Computed values

AM05 gives BaSrTe<sub>2</sub> in R-3m a theoretical E<sub>g</sub> of 1.60 eV.

GGA-PBEsol gives a neutral niobium-site vacancy (V<sub>Nb</sub>) (5-fold site) in LuAlNb<sub>2</sub>O<sub>8</sub> in P1 (36-site supercell) (remark: doubtful: it relaxed to a cell whose proportions differ from the given one's by over 8%) a theoretical widest band gap in the vicinity of the Fermi level of 2.156 eV and a theoretical energy of the lowest unoccupied state relative to the highest occupied state of 0.243 eV.

r²SCAN predicts that In<sub>2</sub>GaAlP<sub>4</sub> in P3m1 has an a-axis lattice constant of 4.006 angstrom and a unit cell dimension c of 13.23 angstrom.

optB88-vdW predicts that Ti<sub>2</sub>TaMo<sub>6</sub>(0 1 0) surface in C2/m (film thickness 13.2 Å) (remark: doubtful: it includes the strain energy of another functional's geometry) has a surface energy σ of 2.81 J m-2.

r²SCAN gives Pd<sub>2</sub>Se<sub>3</sub>(0 1 0) surface in Pbcn (film thickness 9.8 Å) an E<sub>vac</sub> − E<sub>F</sub> of 5.54 eV.

BEEF-vdW gives a neutral rhodium antisite on the magnesium site (Rh<sub>Mg</sub>) (next to 1 Ir, 4 Mg, 3 Rh and 3 Sn) in Mg<sub>4</sub>IrRhSn<sub>2</sub> in P-6m2 (32-site supercell) a N(E) within ~0.4 eV of E<sub>F</sub> of 0.429 states/eV per atom.

SevenNet-0 (machine-learned potential) gives sulfur substituting for nitrogen (S<sub>N</sub>) (site 2 of 2) in Ga<sub>7</sub>N<sub>2</sub>P<sub>3</sub>As<sub>2</sub> in P1 (substitution level 1/4) a substitution energy of -1.41 eV.

r²SCAN gives InNiSb(1 1 0) surface in F-43m (film thickness 4.4 Å) (remark: doubtful) an E<sub>vac</sub> − E<sub>F</sub> of 4.36 eV.

HSE predicts that Pb<sub>2</sub>SeO<sub>4</sub>F<sub>2</sub>(1 1 0) surface in C2/c (film thickness 8.7 Å) has an E<sub>vac</sub> − E<sub>CBM</sub> of 1.79 eV.

PBEsol0 gives MgS in F-43m a theoretical E<sub>g</sub> of 5.16 eV.

GGA-PBEsol predicts that Sc<sub>2</sub>Te<sub>3</sub>(0 1 0) surface in Immm (film thickness 11.5 Å) has an ionization potential (IP) of 5.09 eV.

DD-r²SCANH gives selenium substituting for carbon (Se<sub>C</sub>) in antifluorite Mg<sub>2</sub>C (substitution level 1/16) (remark: doubtful: the moment doesn't fit the electron count, so bands are partly filled on this k-mesh) a theoretical widest band gap in the vicinity of the Fermi level of 0.584 eV, a theoretical energy of the lowest unoccupied state relative to the highest occupied state of 0.000 eV, a total magnetization of the cell of 1 μB and a largest on-site spin moment of 0.009 μB.

PET-OMat-S (machine-learned potential) gives a neutral Al vacancy in Mg3ZnAl3Ge2 in P31m (27-atom cell, from the pure elements) a formation energy of 0.27 eV.

DD-r²SCANH gives InSiTe<sub>3</sub> in P-31m a theoretical widest band gap in the vicinity of the Fermi level of 1.112 eV and a theoretical energy of the lowest unoccupied state relative to the highest occupied state of 1.112 eV.

GGA-PBEsol gives the (010) surface of CsLiCd3O4 in Cm (3.7 Å film) a mean distance to the closest neighbouring atom of 2.067 angstrom, a vertical distance between the film's topmost and bottommost nuclei of 4.989 angstrom and a minimum nearest-neighbour distance of 1.867 angstrom.

PBEsol+DMFT gives iron substituting for vanadium (Fe<sub>V</sub>) in MoVSe<sub>3</sub>Te in P3m1 (substitution level 1/4) a largest lasting magnetic moment of any d shell in the paramagnetic regime of 0.317 μB and a maximum short-time (τ = 0) d-shell moment of 1.855 μB.

LDA predicts that Mg<sub>2</sub>ZnCdS<sub>4</sub> in Cm has a hole effective mass (harmonic mean over directions) of 0.525 m₀.

r²SCAN predicts that Cd<sub>6</sub>Zn<sub>2</sub>S<sub>2</sub>AsSe<sub>5</sub> in Pm (dopants close together) has a minimum As–As separation of 4.119 angstrom.

LDA predicts that VPd2Cu in P4/mmm (remark: doubtful) has an average electron speed at the Fermi level of 3.344 10⁵ m/s.

r²SCAN gives Mg<sub>2</sub>SiO<sub>4</sub> in P-3m1 a C<sub>44</sub> of 84.76 GPa, a ν<sub>VRH</sub> of 0.253, a polycrystalline P-wave velocity of 8.373 km/s, a transverse wave speed c<sub>T</sub> in a polycrystalline solid of 4.817 km/s and a Debye temperature derived from elastic moduli of 729.1 K. In experiments on Mg2SiO4 (Pnma), the Debye temperature is 763 K (300 K, from elastic constants). In experiments on Mg2SiO4 (forsterite, Pnma), the Poisson's ratio is 0.242. In experiments on Mg2SiO4 (olivine, Pnma), the longitudinal speed of sound is 8.581 km/s (single crystal, 298 K, Hill average of single-crystal constants, resonance). In experiments on Mg2SiO4 (β), the transverse speed of sound is 5.73 km/s (298 K, isotropic average from elastic moduli).

HSE gives a neutral P vacancy (3-fold site) in CaAsP2 in P-1 (32-atom cell) a theoretical widest band gap in the vicinity of the Fermi level of 0.318 eV and a theoretical energy of the lowest unoccupied state relative to the highest occupied state of 0.000 eV.

N12 predicts that Ti4MoIr5 in P4/mmm has a N(E) within ~0.2 eV of E<sub>F</sub> of 1.001 states/eV per atom.

GGA-PBEsol gives Y<sub>2</sub>TaNbSi<sub>2</sub> in P-4m2 a N(E) within ~0.4 eV of E<sub>F</sub> of 0.787 states/eV per atom.

HSE predicts that AlBiO3 in C2/m has an a-axis lattice constant of 9.673 angstrom, a lattice parameter b of 3.890 angstrom, a unit cell dimension c of 6.554 angstrom, a crystallographic density D<sub>x</sub> of 7.738 g/cm³, a mean distance to the closest neighbouring atom of 1.927 angstrom and a cell angle beta (conventional cell) of 98.73 deg. Measurements on AlBiO3 (perovskite, R3c) find a density of 8.201 g/cm³ (from unit-cell volume).